Calculated properties

We ran PBEsol on monoclinic Ba6Co2NiGe3 (Cm, #8) and found that its average distance from Ni to its 3 nearest neighbors is 2.468 Å and its average distance from Co to its 3 nearest neighbors is 2.426 Å.